Computed values

[DFT (r2SCAN)] Hg3Zn5S6Se2 (No. 156), Vac_Hg[0] (site 1 of 3), supercell size: 48 atoms (remark: doubtful): net spin magnetization integrated over the cell = 0.255 μ_B, maximum atom-resolved spin moment = 0.026 μ_B
[DFT-PBEsol] Ga2Al4N3P3 (No. 156), Vac_Ga[0] (3-fold site), supercell size: 48 atoms (remark: doubtful: the moment doesn't fit the electron count, so bands are partly filled on this k-mesh): net spin magnetization integrated over the cell = 1.75 μ_B, maximum atom-resolved spin moment = 0.424 μ_B
[r²SCAN+rVV10] ilmenite-type ZnSiO3, Co_Zn, 1 of 8 replaced: net spin magnetization integrated over the cell = 3 μ_B, maximum atom-resolved spin moment = 2.600 μ_B
[DFT (r2SCAN)] Mg3BN3 (P4/mmm), neutral Mg vacancy (4-fold site), 56-atom cell: net spin magnetization integrated over the cell = 2 μ_B, maximum atom-resolved spin moment = 0.313 μ_B
[hybrid DFT (HSE06)] delafossite CuFeO2, Zn_Cu, with 25% zinc: net spin magnetization integrated over the cell = 19 μ_B, maximum atom-resolved spin moment = 4.195 μ_B
[DFT (r2SCAN)] TaVO5 (No. 62), In_V, 1 of 4 replaced: net spin magnetization integrated over the cell = 2 μ_B, maximum atom-resolved spin moment = 0.609 μ_B
[SOGGA] LaBi3Fe4O12 (Pm), neutral Bi vacancy (site 3 of 3), 40-atom cell (remark: doubtful: the moment doesn't fit the electron count, so bands are partly filled on this k-mesh): net spin magnetization integrated over the cell = 29.83 μ_B, maximum atom-resolved spin moment = 3.234 μ_B
[DFT-PBEsol] MgSnFeF6 (C2), neutral O interstitial, 27-atom cell: net spin magnetization integrated over the cell = 14 μ_B, maximum atom-resolved spin moment = 3.823 μ_B